With r²SCAN ΔSCF on r²SCAN+rVV10 geometries, we obtain for a surface Ti atom (bonded to 5 O, and to Cl of the adsorbate; 1.4 Å below the adsorbate-free surface's top heavy atom; one of 3 alike) beside the adsorbed product of the step HfCl4 → HfCl3* + Cl* on bare (110)-oriented surface of rutile-structured TiO2 (coverage 0.87 per nm²) (remark: its lab check passed, but had no case like this; its calibration, in a metal, may not carry over; the product may have lower forms; less sure, as electrons probably drifted into a level that the hole pulls down; less sure for a transition metal in a compound) a BE(Ti 2p3/2) relative to E_vac of the surface prior to adsorption (single-line experimental calibration) of 463.89 eV.

With DFT (LDA), we obtain for Pca2₁ Hf0.5Zr0.5O2 with 6.25% Y on cation sites, compensated by vacancies on 1.56% of O sites ((111) film at -1% biaxial strain, one quasi-random Hf15Zr15Y2O63 cell, uniform polarization reversal with the polar and spacer layers swapping roles) (remark: the same calculation in r2SCAN+rVV10 missed its lab check; real films switch at far lower fields) an intrinsic switching field from the maximum slope of the energy path, forward of 9.2 MV/cm and an Ec,int from the path's maximum slope, backward direction of 7.6 MV/cm.

With DD-PBE0 on HSE06 geometries, we obtain for a complex of interstitial H and a Cl-on-C substitution in 4H-carborundum (4H polytype, charge +1, spin 1/2, on the quasi-cubic site of C, about C1 symmetry, nucleus: Si with 3 C at 1.83 Å, 1 Cl at 2.51 Å and 2 Si at 2.61 to 2.62 Å, with the most spin) (remark: the isotropic part lacks core polarization) an isotropic HFCC of ²⁹Si of -122 MHz and an anisotropic ²⁹Si hyperfine constant b (A∥ = a + 2b) of -48.1 MHz.

Calculations on the gas-phase dissociative ionization e⁻ + SiHMe2Cl → SiMe2Cl + H⁺ + 2 e⁻ with CCSD(T)//ωB97X-D3(BJ) (remark: not checked against measurements) yield an Eth (thermochemical, 0 K) of 17.59 eV.

Calculations on Y on S's site in free-standing monolayer 2H-MoS2 with rev-vdW-DF2 (remark: not checked against measurements) yield a formation energy when neutral (from hcp Y and α-S) of 1.36 eV.

With DFT (r2SCAN), we obtain for V_W in a-W36Si14N50 (mean over sites) (remark: not checked against measurements; a learned potential made the glass; some hops don't start from their lowest state; sites were chosen for an easy hop of the host's atom) an energy barrier for a neighboring W atom to hop into the vacancy of 1.46 eV.

With DFT (PBEsol), we obtain for La+Ta co-substituted ZrO2 with the tetragonal P42/nmc structure (cation-site fractions: 6.25% La, 6.25% Ta) (clamped to the polar phase's (001) plane at +2% biaxial strain, in its own lowest orientation, one quasi-random Zr28La2Ta2O64 cell) (remark: the same calculation in r2SCAN+rVV10 missed its lab check; the tetragonal cell is distorted, and is tetragonal only on average) an orientationally averaged static dielectric constant, clamped cell of 48.2, an ε⊥ at constant strain (4-fold axis in-plane) of 52.5, a smallest principal value of εr^S (static) of 22.2, a middle eigenvalue of the static dielectric tensor at fixed strain of 51.2 and a largest eigenvalue of the static dielectric tensor at fixed strain of 71.1.

Calculations on an In atom (neighbours O at 2.06, 2.15, 2.18, 2.20 and 2.23 Å; nearest metal Zn at 2.95 Å; 3.83 Å from the defect) at interstitial H (charge +1; as a hydroxyl; nearest metals Zn at 2.3 Å, In at 2.6 Å, In at 2.7 Å, In at 2.8 Å and In at 2.9 Å) in amorphous In-Ga-Zn oxide (In:Ga:Zn = 5:1:3) with r²SCAN ΔSCF (remark: not checked against measurements; a learned potential made the glass; without the cell's charged background, about 0.2 eV higher per unit of positive charge) yield a ΔEB(In 3d) with respect to the pristine-film In average of -0.13 eV.